Calculated properties

Within RPBE on r2SCAN geometries, interstitial Pd diffusion in Ta in P42/mnm, tetragonal (remark: the same calculation in r2SCAN missed its lab check) is found to have a height of the highest saddle point above the substitutional configuration of the diffusing atom of 4.32 eV.